Simulation summary

Within transition-state theory on r²SCAN+rVV10, the reaction C6H6O3P* + H* → C6H6 + HO3P* at a full inhibitor layer of phenylphosphonic acid (bound by PhPO3H2 + OH* → PC6H5O3* + H* + H2O; 3.3 per nm²) on amorphous HfO2 with 6.7 OH per 100 Å² of surface (surface cell area 1.19 nm²) (remark: this method missed its lab check on layers' densities and losses; one patch of a glass that a learned potential made; other bonds change too) is found to have a log10 kr (reverse reaction, kr in s⁻¹) at 250 °C of 8.0, an EA (Arrhenius) for volatile product desorption at 250 °C of 0.49 eV, a base-10 logarithm of the Arrhenius A factor for release of the gaseous product from the surface, in s⁻¹, at 250 °C of 15.6 and a 250 °C desorption rate constant of the gaseous product, as log10(k/s⁻¹) of 10.8.
Within transition-state theory on r²SCAN+rVV10, the reaction [CH2O3S]H* + RuO4 → [CH2O3S]ORuO2(OH)* at a full inhibitor layer of methanesulfonic acid (bound by MeSO3H → CH3SO3* + ½ H2; 5.6 per nm²) on bare TiN(100) slab (1.78 nm² surface unit cell, gas-phase pressure of 10 Pa) (remark: not checked against measurements; an unconfirmed saddle; its electronic state is in doubt; with estimated vibrations) is found to have a log10 kr (reverse reaction, kr in s⁻¹) at 250 °C of -5.1 and a log10 of the reactive sticking coefficient at 250 °C of -14.0.
The reaction [C4H9S]* + MoCl5 → Cl* + [C4H9S]MoCl4 at a full inhibitor layer of butanethiol (bound by BuSH → C4H9S* + ½ H2; 5.3 per nm²) on (2×1)-O/W(110) with 1/2 ML of O at 3-fold sites (1.70 nm² surface unit cell, gas-phase pressure of 10 Pa) was studied in transition-state theory on rev-vdW-DF2//r²SCAN+rVV10 (remark: not checked against measurements; a higher saddle may lie on the way; an inhibitor lifts off the surface, over an unknown barrier; each molecule is taken to wait as the bound ion; from a constrained structure, not a true saddle; with estimated vibrations), where its log10 kr (reverse reaction, kr in s⁻¹) at 400 °C equals -0.3 and its log10 of the reactive sticking coefficient at 400 °C equals -10.1.
The reaction HfCl4 → HfCl3* + Cl* at a full inhibitor layer of butylamine (bound by BuNH2 → C4H10N* + ½ H2; 6.1 per nm²) on bare Cu(111) (1.48 nm² cell, gas at 10 Pa) was studied in transition-state theory on r²SCAN+rVV10 (remark: not checked against measurements; a product has no bond to the surface, and might desorb; an inhibitor lifts off the surface, over an unknown barrier; from a constrained structure, not a true saddle; includes a rearrangement of the surface; the inhibitors move aside, over an unknown barrier; the top may be a constrained point on the way into the layer; with estimated vibrations), where its log10 kr (reverse reaction, kr in s⁻¹) at 250 °C equals -3.1.
The reaction N-H* + Hf(NMe2)4 → N-Hf(NMe2)3* + HNMe2 (Hf(NMe2)4 = tetrakis(dimethylamido)hafnium) at a full inhibitor layer of pinacolborane (bound by HBpin + H* → BC6H12O2* + H2; 1.7 per nm²), less one molecule per cell, on amorphous Si3N4 film surface with NH2 and NH site densities of 4.3 and 4.3 nm⁻², respectively (1.16 nm² surface unit cell, gas-phase pressure of 10 Pa) was studied in transition-state theory on HSE06-D3(BJ)//r²SCAN+rVV10 (remark: not checked against measurements; its edge-sharing tetrahedra may be unusually reactive; one patch of a glass that a learned potential made; the slab has a lower form; with estimated vibrations), where its log10 kr (reverse reaction, kr in s⁻¹) at 250 °C equals 10.8 and its log10 of the reactive sticking coefficient at 250 °C equals -1.9.
The reaction C2H5S* → C2H5* + S* at a full inhibitor layer of diethyl disulfide (bound by Et2S2 → 2 C2H5S*; 2.5 per nm²) on Ru (0001), bare (surface cell area 1.57 nm²) was studied in transition-state theory on optB88-vdW//r²SCAN+rVV10 (remark: r2SCAN+rVV10 missed its lab check on layers' densities and losses; the products may lie far above their lowest places; with estimated vibrations), where its log10 kr (reverse reaction, kr in s⁻¹) at 250 °C equals 8.0.
Within transition-state theory on r²SCAN+rVV10, the reaction O-[C4H12NSi]* + WCl5 → O-WCl4* + [C4H12NSi]Cl at a full inhibitor layer of bis(dimethylamino)dimethylsilane (bound by SiMe2(NMe2)2 + H* → SiC4H12N* + C2H7N; 1.8 per nm²) on amorphous Al2O3 with 7.2 OH per nm² (1.11 nm² cell, gas at 10 Pa) (remark: not checked against measurements; from a constrained structure, not a true saddle; one patch of a glass that a learned potential made; the slab has a lower form; the true top may be higher; with estimated vibrations) is found to have a log10 kr (reverse reaction, kr in s⁻¹) at 400 °C of 7.9 and a log10 of the reactive sticking coefficient at 400 °C of -1.6.
The reaction Ru(cymene)* + H2 → RuH(cymene)* + H* (with that H on an atom that held the fragment) on amorphous MoO3 with 4.1 OH per nm² (a model of molybdenum's native oxide), carrying the product of Ru(cymene)(chd) → Ru(cymene)* + chd (1.46 nm² surface unit cell, gas-phase pressure of 10 Pa) was studied in transition-state theory on optB88-vdW//r²SCAN+rVV10 (remark: not checked against measurements; a lower path may exist; from a constrained structure, not a true saddle; one patch of a glass that a learned potential made; the precursor's own reaction is doubtful; with estimated vibrations), where its log10 kr (reverse reaction, kr in s⁻¹) at 250 °C equals 12.9.